Simulation summary

| compound | space group | functional | remark | result |
|---|---|---|---|---|
| monoclinic CrFe5Ni6 | C2/m | DFT (r2SCAN) | - | site moments (Cr) -2.75 μB |
| orthorhombic La4GaSbO | Cmcm | r2SCAN+rVV10 | - | net magnetic moment 0.21 μB/atom |
| orthorhombic Sr2MgGa3 | Fmmm | DFT (r2SCAN) | - | field gradient Vzz (Mg) 3.14 ×10²¹ V/m²; field gradient's asymmetry (Mg) 0.05; quadrupole coupling size (Mg) 15.1 MHz; highest NQR line (Mg) 4.53 MHz |
| monoclinic Sr4AuSn | C2/c | DFT (r2SCAN) | - | calculated band gap 0.00 eV |
| NaSrInBr4 | Imma | r2SCAN+rVV10 shifted to the HSE06 gap | - | onset of direct absorption at 1 per μm 3.82 eV; calculated onset above band gap 0.29 eV; onset of direct absorption at 10 per μm 3.87 eV; direct absorption at 589 nm 0.00 per μm; efficiency of an ideal solar cell 0.5 μm thick by direct absorption 0.2 % |
| tetragonal Fe6NiIr | P4/mmm | DFT (r2SCAN) | - | site moments (Ni) 1.08 μB; site moments (Ir) 0.81 μB |
| tetragonal Sr2MnCrO6 | P4/mmm | r2SCAN+U | - | reflectance (450 nm) 28 %; reflectance (550 nm) 25 %; reflectance (633 nm) 22 %; reflectance (650 nm) 23 % |
| monoclinic Sc5ZrP6 | C2/m | DFT (r2SCAN) | metallic, and in good metals electrons carry most of the heat | bulk over shear modulus 1.44; longitudinal sound speed 7.53 km/s; transverse sound speed 4.52 km/s; mean sound speed 5.00 km/s; Debye temperature 561 K; minimum lattice thermal conductivity 1.3 W/(m K) |